{"compound": "MnSbS3", "space_group": "R-3", "system": "neutral S vacancy, 30-atom cell, from the pure elements", "method": "GGA-PBEsol", "remark": "doubtful: it includes the strain energy of another functional's geometry", "E_f [eV]": 1.19}
{"compound": "Ga₂AlInO₆", "space_group": "R3", "system": "neutral interstitial H atom, 40-atom cell, from the pure elements", "method": "PET-MAD-S 1.6 (machine-learned potential)", "E_f [eV]": 0.81}